{"compound": "zinc blende gallium monoarsenide", "system": "gallium-vacancy-assisted migration of gallium-site yttrium, path: the lowest for long-range travel, charge -3", "method": "DD-r2SCAN", "remark": "the same calculation in r2SCAN missed its lab check", "lowest eigenvalue of the saddle-point elastic dipole tensor relative to the orientation-averaged ground state (positive for lattice expansion) [eV]": -6.5, "intermediate principal value of the saddle-point elastic dipole tensor relative to the orientation-averaged ground state (positive = expansive) [eV]": 3.1, "ΔP_max, largest principal elastic dipole of the transition state after subtracting the orientation-averaged ground-state dipole (positive for dilatation of the crystal) [eV]": 4.9}
{"compound": "wurtzite zinc monoxide", "system": "migration of the hafnium interstitial, path: the lowest for long-range travel within one plane, charge +4", "method": "DFT (PBEsol)", "remark": "not checked against measurements", "lowest eigenvalue of the saddle-point elastic dipole tensor relative to the orientation-averaged ground state (positive for lattice expansion) [eV]": -5.2, "intermediate principal value of the saddle-point elastic dipole tensor relative to the orientation-averaged ground state (positive = expansive) [eV]": -1.1, "ΔP_max, largest principal elastic dipole of the transition state after subtracting the orientation-averaged ground-state dipole (positive for dilatation of the crystal) [eV]": 5.4}
{"compound": "molybdenum (Mo)", "space_group": "Im3̄m", "system": "molybdenum-vacancy-assisted migration of molybdenum-site magnesium, path: the lowest for long-range travel", "method": "r2SCAN meta-GGA", "remark": "a rival form or path lies close; the same calculation in PBEsol missed its lab check", "lowest eigenvalue of the saddle-point elastic dipole tensor relative to the orientation-averaged ground state (positive for lattice expansion) [eV]": -3.6, "intermediate principal value of the saddle-point elastic dipole tensor relative to the orientation-averaged ground state (positive = expansive) [eV]": 1.1, "ΔP_max, largest principal elastic dipole of the transition state after subtracting the orientation-averaged ground-state dipole (positive for dilatation of the crystal) [eV]": 3.3}
{"compound": "2H-aluminium nitride", "system": "aluminum-vacancy-assisted migration of aluminum-site silicon, path: the lowest for long-range travel within one plane, charge -2", "method": "r2SCAN meta-GGA", "remark": "a rival form or path lies close; not checked against measurements", "lowest eigenvalue of the saddle-point elastic dipole tensor relative to the orientation-averaged ground state (positive for lattice expansion) [eV]": -13.6, "intermediate principal value of the saddle-point elastic dipole tensor relative to the orientation-averaged ground state (positive = expansive) [eV]": -6.8, "ΔP_max, largest principal elastic dipole of the transition state after subtracting the orientation-averaged ground-state dipole (positive for dilatation of the crystal) [eV]": 4.3}
{"compound": "4H-carborundum", "system": "migration of the helium interstitial, path: the lowest for long-range travel within one plane, charge 0", "method": "DFT (PBEsol)", "remark": "a rival form or path lies close; not checked against measurements", "lowest eigenvalue of the saddle-point elastic dipole tensor relative to the orientation-averaged ground state (positive for lattice expansion) [eV]": -4.5, "intermediate principal value of the saddle-point elastic dipole tensor relative to the orientation-averaged ground state (positive = expansive) [eV]": 5.4, "ΔP_max, largest principal elastic dipole of the transition state after subtracting the orientation-averaged ground-state dipole (positive for dilatation of the crystal) [eV]": 8.4}
{"compound": "face-centered cubic platinum", "system": "migration of the nitrogen interstitial, path: the lowest for long-range travel", "method": "RPBE", "remark": "the same calculation in PBEsol missed its lab check", "lowest eigenvalue of the saddle-point elastic dipole tensor relative to the orientation-averaged ground state (positive for lattice expansion) [eV]": -3.5, "intermediate principal value of the saddle-point elastic dipole tensor relative to the orientation-averaged ground state (positive = expansive) [eV]": 4.9, "ΔP_max, largest principal elastic dipole of the transition state after subtracting the orientation-averaged ground-state dipole (positive for dilatation of the crystal) [eV]": 7.4}
{"compound": "theta-aluminum(III) oxide", "system": "migration of the magnesium interstitial, path: the lowest for long-range travel along one line, charge +2", "method": "DFT (PBEsol)", "remark": "a rival form or path lies close; not checked against measurements", "lowest eigenvalue of the saddle-point elastic dipole tensor relative to the orientation-averaged ground state (positive for lattice expansion) [eV]": -2.6, "intermediate principal value of the saddle-point elastic dipole tensor relative to the orientation-averaged ground state (positive = expansive) [eV]": 2.8, "ΔP_max, largest principal elastic dipole of the transition state after subtracting the orientation-averaged ground-state dipole (positive for dilatation of the crystal) [eV]": 5.5}
{"compound": "hafnium(IV) oxide (HfO₂)", "space_group": "Pca2₁", "system": "hafnium-vacancy-assisted migration of hafnium-site tungsten, path: the lowest for long-range travel along one line, charge -2", "method": "DFT (PBEsol)", "remark": "a rival form or path lies close; not checked against measurements", "lowest eigenvalue of the saddle-point elastic dipole tensor relative to the orientation-averaged ground state (positive for lattice expansion) [eV]": -11.5, "intermediate principal value of the saddle-point elastic dipole tensor relative to the orientation-averaged ground state (positive = expansive) [eV]": 2.4, "ΔP_max, largest principal elastic dipole of the transition state after subtracting the orientation-averaged ground-state dipole (positive for dilatation of the crystal) [eV]": 8.7}
{"compound": "wurtzite GaN", "space_group": "P63mc", "system": "Si migration by the vacancy mechanism, path: the lowest for long-range travel within one plane, on Ga's site, paired with a vacancy of Ga, charge -2", "method": "r2SCAN meta-GGA", "remark": "a rival form or path lies close; not checked against measurements", "lowest eigenvalue of the saddle-point elastic dipole tensor relative to the orientation-averaged ground state (positive for lattice expansion) [eV]": -12.2, "intermediate principal value of the saddle-point elastic dipole tensor relative to the orientation-averaged ground state (positive = expansive) [eV]": -9.0, "ΔP_max, largest principal elastic dipole of the transition state after subtracting the orientation-averaged ground-state dipole (positive for dilatation of the crystal) [eV]": 5.1}
{"compound": "zinc blende aluminium arsenide", "system": "migration of the fluorine interstitial, path: the lowest for long-range travel, charge -1", "method": "r2SCAN meta-GGA", "remark": "not checked against measurements", "lowest eigenvalue of the saddle-point elastic dipole tensor relative to the orientation-averaged ground state (positive for lattice expansion) [eV]": -3.7, "intermediate principal value of the saddle-point elastic dipole tensor relative to the orientation-averaged ground state (positive = expansive) [eV]": -3.4, "ΔP_max, largest principal elastic dipole of the transition state after subtracting the orientation-averaged ground-state dipole (positive for dilatation of the crystal) [eV]": 9.7}
{"compound": "hcp elemental ruthenium", "system": "ruthenium-vacancy-assisted migration of ruthenium-site rhenium, path: the lowest for long-range travel", "method": "r2SCAN meta-GGA", "remark": "a rival form or path lies close; the same calculation in PBEsol missed its lab check", "lowest eigenvalue of the saddle-point elastic dipole tensor relative to the orientation-averaged ground state (positive for lattice expansion) [eV]": 1.2, "intermediate principal value of the saddle-point elastic dipole tensor relative to the orientation-averaged ground state (positive = expansive) [eV]": 2.0, "ΔP_max, largest principal elastic dipole of the transition state after subtracting the orientation-averaged ground-state dipole (positive for dilatation of the crystal) [eV]": 13.9}
{"compound": "indium gallium zinc oxide (InGaZnO₄)", "space_group": "P2/m", "system": "migration of the hydrogen interstitial, with its cations ordered, path: the lowest for long-range travel along one line, charge +1", "method": "r2SCAN meta-GGA", "remark": "a rival form or path lies close; not checked against measurements", "lowest eigenvalue of the saddle-point elastic dipole tensor relative to the orientation-averaged ground state (positive for lattice expansion) [eV]": -5.8, "intermediate principal value of the saddle-point elastic dipole tensor relative to the orientation-averaged ground state (positive = expansive) [eV]": -1.5, "ΔP_max, largest principal elastic dipole of the transition state after subtracting the orientation-averaged ground-state dipole (positive for dilatation of the crystal) [eV]": 4.6}
{"compound": "elemental silicon-I", "system": "silicon-vacancy-assisted migration of silicon-site germanium, path: the lowest for long-range travel, charge 0", "method": "r2SCAN meta-GGA", "remark": "a rival form or path lies close; this method missed its lab check", "lowest eigenvalue of the saddle-point elastic dipole tensor relative to the orientation-averaged ground state (positive for lattice expansion) [eV]": -14.6, "intermediate principal value of the saddle-point elastic dipole tensor relative to the orientation-averaged ground state (positive = expansive) [eV]": 2.7, "ΔP_max, largest principal elastic dipole of the transition state after subtracting the orientation-averaged ground-state dipole (positive for dilatation of the crystal) [eV]": 2.9}
{"compound": "cubic yttrium sesquioxide", "space_group": "Ia3̄", "system": "migration of the arsenic interstitial, path: the lowest for long-range travel, charge -1", "method": "r2SCAN meta-GGA", "remark": "a rival form or path lies close; not checked against measurements", "lowest eigenvalue of the saddle-point elastic dipole tensor relative to the orientation-averaged ground state (positive for lattice expansion) [eV]": -8.9, "intermediate principal value of the saddle-point elastic dipole tensor relative to the orientation-averaged ground state (positive = expansive) [eV]": -1.5, "ΔP_max, largest principal elastic dipole of the transition state after subtracting the orientation-averaged ground-state dipole (positive for dilatation of the crystal) [eV]": 7.8}
{"compound": "disilicon dinitride oxide (Si₂N₂O)", "space_group": "Cmc2₁", "system": "migration of the lanthanum interstitial, path: the lowest for long-range travel along one line, charge +3", "method": "DFT (PBEsol)", "remark": "not checked against measurements", "lowest eigenvalue of the saddle-point elastic dipole tensor relative to the orientation-averaged ground state (positive for lattice expansion) [eV]": -9.4, "intermediate principal value of the saddle-point elastic dipole tensor relative to the orientation-averaged ground state (positive = expansive) [eV]": -1.1, "ΔP_max, largest principal elastic dipole of the transition state after subtracting the orientation-averaged ground-state dipole (positive for dilatation of the crystal) [eV]": 9.0}
{"compound": "carbon (C)", "space_group": "Fd3̄m", "system": "migration of the chromium interstitial, path: the lowest for long-range travel, charge 0", "method": "r2SCAN meta-GGA", "remark": "a rival form or path lies close; this method missed its lab check", "lowest eigenvalue of the saddle-point elastic dipole tensor relative to the orientation-averaged ground state (positive for lattice expansion) [eV]": -16.1, "intermediate principal value of the saddle-point elastic dipole tensor relative to the orientation-averaged ground state (positive = expansive) [eV]": 8.3, "ΔP_max, largest principal elastic dipole of the transition state after subtracting the orientation-averaged ground-state dipole (positive for dilatation of the crystal) [eV]": 14.9}
{"compound": "anatase TiO2", "space_group": "I41/amd", "system": "B migration by the interstitial mechanism, path: the lowest for long-range travel, charge +3", "method": "DFT (PBEsol)", "remark": "not checked against measurements", "lowest eigenvalue of the saddle-point elastic dipole tensor relative to the orientation-averaged ground state (positive for lattice expansion) [eV]": 1.3, "intermediate principal value of the saddle-point elastic dipole tensor relative to the orientation-averaged ground state (positive = expansive) [eV]": 3.9, "ΔP_max, largest principal elastic dipole of the transition state after subtracting the orientation-averaged ground-state dipole (positive for dilatation of the crystal) [eV]": 4.9}
{"compound": "zinc-blende GaP", "space_group": "F-43m", "system": "C migration by the interstitial mechanism, path: the lowest for long-range travel, charge 0", "method": "HSE06 hybrid DFT", "remark": "not checked against measurements", "lowest eigenvalue of the saddle-point elastic dipole tensor relative to the orientation-averaged ground state (positive for lattice expansion) [eV]": -7.5, "intermediate principal value of the saddle-point elastic dipole tensor relative to the orientation-averaged ground state (positive = expansive) [eV]": 0.2, "ΔP_max, largest principal elastic dipole of the transition state after subtracting the orientation-averaged ground-state dipole (positive for dilatation of the crystal) [eV]": 6.9}
{"compound": "monoclinic gallium sesquioxide", "system": "gallium-vacancy-assisted migration of gallium-site boron, path: the lowest for long-range travel along one line, charge -3", "method": "r2SCAN meta-GGA", "remark": "a rival form or path lies close; not checked against measurements", "lowest eigenvalue of the saddle-point elastic dipole tensor relative to the orientation-averaged ground state (positive for lattice expansion) [eV]": -6.6, "intermediate principal value of the saddle-point elastic dipole tensor relative to the orientation-averaged ground state (positive = expansive) [eV]": 1.2, "ΔP_max, largest principal elastic dipole of the transition state after subtracting the orientation-averaged ground-state dipole (positive for dilatation of the crystal) [eV]": 2.4}
{"compound": "diamond-cubic Ge", "space_group": "Fd-3m", "system": "Mg migration by the interstitial mechanism, path: the lowest for long-range travel, charge +2", "method": "HSE06 hybrid DFT", "remark": "the same calculation in r2SCAN missed its lab check", "lowest eigenvalue of the saddle-point elastic dipole tensor relative to the orientation-averaged ground state (positive for lattice expansion) [eV]": -1.0, "intermediate principal value of the saddle-point elastic dipole tensor relative to the orientation-averaged ground state (positive = expansive) [eV]": 4.1, "ΔP_max, largest principal elastic dipole of the transition state after subtracting the orientation-averaged ground-state dipole (positive for dilatation of the crystal) [eV]": 4.1}
{"compound": "rutile SnO2", "space_group": "P42/mnm", "system": "Co migration by the interstitial mechanism, path: the lowest for long-range travel along one line, charge +2", "method": "r2SCAN meta-GGA", "remark": "the supercell may bias an open shell's anisotropy; not checked against measurements", "lowest eigenvalue of the saddle-point elastic dipole tensor relative to the orientation-averaged ground state (positive for lattice expansion) [eV]": 1.8, "intermediate principal value of the saddle-point elastic dipole tensor relative to the orientation-averaged ground state (positive = expansive) [eV]": 1.8, "ΔP_max, largest principal elastic dipole of the transition state after subtracting the orientation-averaged ground-state dipole (positive for dilatation of the crystal) [eV]": 2.9}
{"compound": "BN", "space_group": "F-43m", "system": "Cl migration by the interstitial mechanism, path: the lowest for long-range travel, charge +1", "method": "r2SCAN meta-GGA", "remark": "not checked against measurements", "lowest eigenvalue of the saddle-point elastic dipole tensor relative to the orientation-averaged ground state (positive for lattice expansion) [eV]": -23.1, "intermediate principal value of the saddle-point elastic dipole tensor relative to the orientation-averaged ground state (positive = expansive) [eV]": -8.8, "ΔP_max, largest principal elastic dipole of the transition state after subtracting the orientation-averaged ground-state dipole (positive for dilatation of the crystal) [eV]": 22.4}
{"compound": "bixbyite In2O3", "space_group": "Ia-3", "system": "Mn migration by the interstitial mechanism, path: the lowest for long-range travel, charge +2", "method": "HSE06 hybrid DFT", "remark": "the supercell may bias an open shell's anisotropy; not checked against measurements", "lowest eigenvalue of the saddle-point elastic dipole tensor relative to the orientation-averaged ground state (positive for lattice expansion) [eV]": -1.7, "intermediate principal value of the saddle-point elastic dipole tensor relative to the orientation-averaged ground state (positive = expansive) [eV]": 7.7, "ΔP_max, largest principal elastic dipole of the transition state after subtracting the orientation-averaged ground-state dipole (positive for dilatation of the crystal) [eV]": 11.8}
{"compound": "delta-titanium(III) nitride", "system": "nitrogen-vacancy-assisted migration of nitrogen-site arsenic, path: the lowest for long-range travel", "method": "RPBE", "remark": "a rival form or path lies close; not checked against measurements", "lowest eigenvalue of the saddle-point elastic dipole tensor relative to the orientation-averaged ground state (positive for lattice expansion) [eV]": 5.1, "intermediate principal value of the saddle-point elastic dipole tensor relative to the orientation-averaged ground state (positive = expansive) [eV]": 8.1, "ΔP_max, largest principal elastic dipole of the transition state after subtracting the orientation-averaged ground-state dipole (positive for dilatation of the crystal) [eV]": 21.8}
{"compound": "fluorite-type cobalt disilicide", "space_group": "Fm3̄m", "system": "silicon-vacancy-assisted migration of silicon-site arsenic, path: the lowest for long-range travel", "method": "r2SCAN meta-GGA", "remark": "a rival form or path lies close; not checked against measurements", "lowest eigenvalue of the saddle-point elastic dipole tensor relative to the orientation-averaged ground state (positive for lattice expansion) [eV]": -3.4, "intermediate principal value of the saddle-point elastic dipole tensor relative to the orientation-averaged ground state (positive = expansive) [eV]": -3.0, "ΔP_max, largest principal elastic dipole of the transition state after subtracting the orientation-averaged ground-state dipole (positive for dilatation of the crystal) [eV]": 17.6}
{"compound": "zinc-blende InP", "space_group": "F-43m", "system": "Ga migration by the vacancy mechanism, path: the lowest for long-range travel, on In's site, paired with a vacancy of In, charge -3", "method": "DFT (PBEsol)", "remark": "the same calculation in r2SCAN missed its lab check", "lowest eigenvalue of the saddle-point elastic dipole tensor relative to the orientation-averaged ground state (positive for lattice expansion) [eV]": -3.3, "intermediate principal value of the saddle-point elastic dipole tensor relative to the orientation-averaged ground state (positive = expansive) [eV]": -1.1, "ΔP_max, largest principal elastic dipole of the transition state after subtracting the orientation-averaged ground-state dipole (positive for dilatation of the crystal) [eV]": 4.5}
{"compound": "bcc elemental tantalum", "system": "tantalum-vacancy-assisted migration of tantalum-site copper, path: the lowest for long-range travel", "method": "r2SCAN meta-GGA", "remark": "the same calculation in PBEsol missed its lab check", "lowest eigenvalue of the saddle-point elastic dipole tensor relative to the orientation-averaged ground state (positive for lattice expansion) [eV]": 2.4, "intermediate principal value of the saddle-point elastic dipole tensor relative to the orientation-averaged ground state (positive = expansive) [eV]": 2.4, "ΔP_max, largest principal elastic dipole of the transition state after subtracting the orientation-averaged ground-state dipole (positive for dilatation of the crystal) [eV]": 3.9}
{"compound": "face-centered cubic elemental rhodium", "system": "rhodium-vacancy-assisted migration of rhodium-site germanium, path: the lowest for long-range travel", "method": "DFT (PBEsol)", "remark": "this method missed its lab check", "lowest eigenvalue of the saddle-point elastic dipole tensor relative to the orientation-averaged ground state (positive for lattice expansion) [eV]": -0.1, "intermediate principal value of the saddle-point elastic dipole tensor relative to the orientation-averaged ground state (positive = expansive) [eV]": 1.5, "ΔP_max, largest principal elastic dipole of the transition state after subtracting the orientation-averaged ground-state dipole (positive for dilatation of the crystal) [eV]": 11.5}
{"compound": "monoclinic ZrO2", "space_group": "P21/c", "system": "In migration by the interstitial mechanism, path: the lowest for long-range travel within one plane, charge +1", "method": "r2SCAN meta-GGA", "remark": "a rival form or path lies close; not checked against measurements", "lowest eigenvalue of the saddle-point elastic dipole tensor relative to the orientation-averaged ground state (positive for lattice expansion) [eV]": -11.6, "intermediate principal value of the saddle-point elastic dipole tensor relative to the orientation-averaged ground state (positive = expansive) [eV]": 13.9, "ΔP_max, largest principal elastic dipole of the transition state after subtracting the orientation-averaged ground-state dipole (positive for dilatation of the crystal) [eV]": 15.8}
{"compound": "alpha-titanium", "system": "titanium-vacancy-assisted migration of titanium-site copper, path: the lowest for long-range travel within one plane", "method": "r2SCAN meta-GGA", "remark": "a rival form or path lies close; the same calculation in PBEsol missed its lab check", "lowest eigenvalue of the saddle-point elastic dipole tensor relative to the orientation-averaged ground state (positive for lattice expansion) [eV]": -3.1, "intermediate principal value of the saddle-point elastic dipole tensor relative to the orientation-averaged ground state (positive = expansive) [eV]": -1.0, "ΔP_max, largest principal elastic dipole of the transition state after subtracting the orientation-averaged ground-state dipole (positive for dilatation of the crystal) [eV]": 6.1}
{"compound": "beta-trisilicon tetranitride", "system": "nitrogen-vacancy-assisted migration of nitrogen-site sulfur, path: the lowest for long-range travel, charge +2", "method": "DFT (PBEsol)", "remark": "a rival form or path lies close; not checked against measurements", "lowest eigenvalue of the saddle-point elastic dipole tensor relative to the orientation-averaged ground state (positive for lattice expansion) [eV]": -12.4, "intermediate principal value of the saddle-point elastic dipole tensor relative to the orientation-averaged ground state (positive = expansive) [eV]": -5.8, "ΔP_max, largest principal elastic dipole of the transition state after subtracting the orientation-averaged ground-state dipole (positive for dilatation of the crystal) [eV]": 29.5}
{"compound": "wolfram (W)", "space_group": "Im3̄m", "system": "migration of the fluorine interstitial, path: the lowest for long-range travel", "method": "RPBE", "remark": "the same calculation in PBEsol missed its lab check", "lowest eigenvalue of the saddle-point elastic dipole tensor relative to the orientation-averaged ground state (positive for lattice expansion) [eV]": -6.1, "intermediate principal value of the saddle-point elastic dipole tensor relative to the orientation-averaged ground state (positive = expansive) [eV]": 2.5, "ΔP_max, largest principal elastic dipole of the transition state after subtracting the orientation-averaged ground-state dipole (positive for dilatation of the crystal) [eV]": 5.1}